Simulation summary

- Mg$_{2}$CdO$_{3}$ (space group P$\bar{3}$m1, No. 164): r²SCAN optical permittivity ε$_{opt}$ 3.78, lowest optical phonon frequency at Γ 131 cm-1, highest zone-centre vibrational frequency including the LO shift 647 cm-1
- Cu(001) on BaO-ended BaZrO3(001) (cubic perovskite structure): r2SCAN+rVV10 with HSE06 band edges electron Schottky barrier 1.40 eV
- amorphous LaPO4 on GaN: r2SCAN with hybrid band edges (remark: a learned potential made the glass; this method failed a lab check: barrier for electrons) conduction band discontinuity (insulator relative to the semiconductor) 3.29 eV
- Im-3m Mo(110) on F-43m CdTe(110): r2SCAN+rVV10 (remark: this method failed a lab check: work of separation) ideal work of separation 1.77 J m⁻²
- lanthanum gallate/LaAl$_{0.75}$Y$_{0.25}$O$_{3}$ heterostructure, coherently strained to (001)-oriented SrTiO$_{3}$: a dielectric-dependent hybrid + SOC (remark: this method failed a lab check: barrier for electrons) ΔE$_{c}$ (second layer relative to the first layer) 0.701 eV
- P6222 NbGe2(10-10) on Pnma TiSi(210): r2SCAN+rVV10 ideal work of separation 2.58 J m⁻², shortest interatomic distance across the interface 2.40 Å, interfacial contact potential -0.693 eV
- BaGeS3 (space group P21/c): HSE06 n-type Fermi surface complexity factor N$_{v}$*K* from HSE06 5.5, effective mass m* of electrons along the axis of smallest mass from the HSE06 hybrid functional 0.47 m0, HSE06 electron effective mass along the heaviest direction 4.05 m0, smallest HSE06-calculated vertical energy difference between the electron band and the next band near the CB edge 0.05 eV, assured N$_{v}$*K* for electrons (HSE06) 5.5, assured HSE06 electron DOS effective mass 3.03 m0
- tetragonal Ta$_{3}$B$_{2}$ (110) on cubic calcium oxide (100): r2SCAN+rVV10 (remark: this method failed a lab check: work of separation) ideal work of separation 1.80 J m⁻²
- rhombohedral silver thioarsenite (11$\bar{2}$0)/cubic indium phosphide (100) interface: r2SCAN+rVV10 with HSE06 band edges ΔE$_{v}$ (film relative to the substrate) 0.147 eV, ΔE$_{c}$ (film relative to the substrate) 0.542 eV
- trigonal praseodymium oxysulfide (01$\bar{1}$1)/cubic silicon (100) interface: r2SCAN+rVV10 with HSE06 band edges (remark: 4f levels left out) ΔE$_{v}$ (film relative to the substrate) -2.32 eV, ΔE$_{c}$ (film relative to the substrate) 0.440 eV
- hexagonal NdGa$_{2}$ (10$\bar{1}$1) on orthorhombic titanium monosilicide (001), fit 2: r2SCAN+rVV10 ideal work of separation 1.93 J m⁻², shortest interatomic distance across the interface 2.36 Å, interfacial contact potential -0.0851 eV
- β-Al$_{1.5}$In$_{0.25}$Ga$_{0.25}$O$_{3}$/β-Al$_{1.5}$Ga$_{0.5}$O$_{3}$ heterostructure, coherently strained to ($\bar{2}$01)-oriented β-AlGaO$_{3}$: a dielectric-dependent hybrid + SOC ΔE$_{c}$ (second layer relative to the first layer) 0.255 eV, calculated bandgap of the first layer 6.39 eV, calculated bandgap of the second layer 6.93 eV
- hexagonal carbon (0001) on top of rhombohedral aluminum fluoride (0001): r2SCAN+rVV10 with HSE06 band edges (remark: this method failed a lab check: a barrier's change between two metals on one substrate) electron Schottky barrier 0.527 eV, hole Schottky barrier 10.2 eV
- C2/m AlNbO4(110) on Pm-3m LaAlO3(110): r2SCAN+rVV10 with HSE06 band edges ΔE$_{v}$ (film relative to the substrate) -0.339 eV, ΔE$_{c}$ (film relative to the substrate) -0.0926 eV
- MgCd$_{2}$S$_{3}$ (space group Cmc2$_{1}$, No. 36): r²SCAN ΔH$_{f}$ -1.1 eV atom⁻¹
- cubic potassium chloride (100) on orthorhombic potassium cuprate(III) (010): r2SCAN+rVV10 ideal work of separation 0.257 J m⁻², shortest interatomic distance across the interface 2.84 Å, interfacial dipole energy 1.39 eV
- hexagonal gallium nitride (10$\bar{1}$0) on rhombohedral alumina (01$\bar{1}$2): r2SCAN+rVV10 ideal work of separation 1.27 J m⁻², shortest interatomic distance across the interface 1.93 Å, interfacial dipole energy 0.285 eV
- cubic gold (110) on orthorhombic phosphorus pentoxide (100): r2SCAN+rVV10 shortest interatomic distance across the interface 2.72 Å, interfacial dipole energy 0.249 eV
- Cmc21 Cs2Se3(010) on Fm-3m CaS(100): r2SCAN+rVV10 ideal work of separation 0.353 J m⁻², shortest interatomic distance across the interface 3.25 Å, interfacial dipole energy -1.31 eV
- cubic nickel monoaluminide (110) on rhombohedral KTbS$_{2}$ (10$\bar{1}$4): r2SCAN+rVV10 shortest interatomic distance across the interface 2.45 Å, interfacial dipole energy 1.51 eV
- cubic YMg (100) on top of tetragonal AgLaOS (102): r2SCAN+rVV10 with HSE06 band edges (remark: this method failed a lab check: a barrier's change between two metals on one substrate) electron Schottky barrier 0.113 eV, hole Schottky barrier 2.28 eV
- tetragonal HgCdTe$_{2}$ (112) [zincblende (110)] on orthorhombic rubidium tetrachlorozincate (010): r2SCAN+rVV10 ideal work of separation 0.250 J m⁻², shortest interatomic distance across the interface 2.65 Å, interfacial dipole energy -0.00805 eV
- Si$_{0.25}$Ge$_{0.75}$/Si$_{0.90625}$Ge$_{0.09375}$ heterostructure, coherently strained to (001)-oriented Si$_{0.90625}$Ge$_{0.09375}$: HSE06 + SOC ΔE$_{c}$ (second layer relative to the first layer) -0.257 eV, ΔE$_{v}$ (first layer relative to the second layer) 0.684 eV, calculated bandgap of the first layer 0.653 eV, calculated bandgap of the second layer 1.08 eV
- cubic potassium iodide (100)/orthorhombic dicalcium silicide (001) interface: r2SCAN+rVV10 with HSE06 band edges ΔE$_{v}$ (film relative to the substrate) -4.10 eV, ΔE$_{c}$ (film relative to the substrate) -0.0691 eV